## the reaction RuH(PF3)* → Ru(PF3)* + H* on Ru(0001)
rev-vdW-DF2 results
remark: this method puts whole depositions too far uphill; a bond is so stretched that an adsorbate may be little more than its pieces; a ligand is bound by another atom than usual
energy change of the surface reaction, each species adsorbed on its own: -0.18 eV